First-principles data

AgGa2Zn5 (space group I4/mmm) by PBEsol (remark: doubtful) -> density of electronic states g(E) within roughly 0.2 eV on either side of the Fermi level 0.293 states/eV per atom
Sn$_{2}$Pb$_{2}$ZnTe$_{5}$ (space group Imm2, No. 44) by HSE06 -> density of electronic states g(E) within roughly 0.2 eV on either side of the Fermi level 0.046 states/eV per atom